First-principles data

According to ωB97X-D3(BJ), Rh(acac)(cod) + SiH$_2$Cl$_2$ → Rh(SiHCl$_2$)(cod) + Hacac (gas phase) (Hacac: acetylacetone (enol), acac: acetylacetonate, cod: 1,5-cyclooctadiene) (remark: an atom bridges the metal and another atom in the product) has a reaction entropy at 298 K and 1 bar of 34.6 J/(mol K) and a zero-point contribution to the reaction enthalpy of 2.3 kJ/mol.
At the ωB97X-D3(BJ) level, the protolytic elimination of HBr from MoO$_2$BrF + HF to form MoO$_2$F$_2$ in the gas phase shows a reaction entropy at 298 K and 1 bar of -3.6 J/(mol K) and a zero-point contribution to the reaction enthalpy of -4.9 kJ/mol.
According to ωB97X-D3(BJ), the protolytic elimination of HF from MoHF$_5$ + H$_2$ to form MoH$_2$F$_4$ in the gas phase (remark: a species has a lower, rearranged form) has a reaction entropy at 298 K and 1 bar of 27.0 J/(mol K) and a zero-point contribution to the reaction enthalpy of 9.3 kJ/mol.
According to PBE0-D3(BJ), the gas-phase reaction [ZnMeCl]2 → 2 ZnMeCl (remark: not checked against measurements) has a reaction entropy at 298 K and 1 bar of 127 J/(mol K).
At the ωB97X-D3(BJ) level, the protolytic elimination of HF from GaHF$_2$ + H$_2$ to form GaH$_2$F in the gas phase shows a reaction entropy at 298 K and 1 bar of 18.5 J/(mol K) and a zero-point contribution to the reaction enthalpy of 9.1 kJ/mol.
At the ωB97X-D3(BJ) level, the gas-phase insertion Pt(CH3)2(cod) + SiHCl → Pt(SiHClCH3)(CH3)(cod) (cod: 1,5-cyclooctadiene) shows a reaction entropy at 298 K and 1 bar of -169.8 J/(mol K) and a zero-point contribution to the reaction enthalpy of 10.5 kJ/mol.
At the ωB97X-D3(BJ) level, the gas-phase reaction Mo(N(CH3)2)4 + Si(NH2)4 → Mo(NHSi(NH2)3)(N(CH3)2)3 + HN(CH3)2 (second reactant: a molecular model of an amino group; surface modeled: silicon nitride) (remark: the new group bends back onto the metal, which a surface may not allow; a ground state's spin is unsure) shows a reaction entropy at 298 K and 1 bar of 4.2 J/(mol K) and a zero-point contribution to the reaction enthalpy of 5.4 kJ/mol.
At the ωB97X-D3(BJ) level, the homogeneous gas reaction in which NbF$_5$ and In(CH$_3$)$_3$ swap ligands to yield Nb(CH$_3$)F$_4$ and In(CH$_3$)$_2$F shows a reaction entropy at 298 K and 1 bar of 5.6 J/(mol K) and a zero-point contribution to the reaction enthalpy of 1.1 kJ/mol.
At the ωB97X-D3(BJ) level, the homogeneous gas reaction in which WH$_2$(O)F$_2$ and SiH$_4$ swap ligands to yield WH$_3$(O)F and SiH$_3$F shows a reaction entropy at 298 K and 1 bar of 13.2 J/(mol K) and a zero-point contribution to the reaction enthalpy of 3.5 kJ/mol.